Computed values

Crystal, Symmetry, System, Method, Remark, Bulk resistivity at room temperature [uOhm cm]
VTaAl6, P4/mmm, -, DFT-PBEsol, doubtful, 30.4
YScSe2, R-3m, -, DFT-PBEsol, -, 37.8
HfNiTi2Si4, Pm, -, DFT-r2SCAN, -, 84.8
Hf₂PdN, "P6₃/mmc, no. 194", -, DFT-PBEsol, -, 39.3
PdAuNiSn, P3m1, on the lattice of InAuNiSn, DFT-r2SCAN, -, 18.6
CuSn₂, "Fm-3m, no. 225", -, DFT-r2SCAN, -, 7.6
Ta₂WN₃, "Cm, no. 8", -, DFT-PBEsol, -, 30.1
TiNb6Ga, Amm2, -, DFT-r2SCAN, -, 60.7